| Formula | Case | Functional | Remark | Minimax barrier for long-range diffusion starting at the lowest-energy site, charge state +2 [eV] |
|---|---|---|---|---|
| oxygen vacancy, low-density amorphous InGaZnO4, 5.53 g/cc | 168-atom sample no. 7 | DD-PBE0 | a learned potential made the glass; not checked against measurements | 1.70 |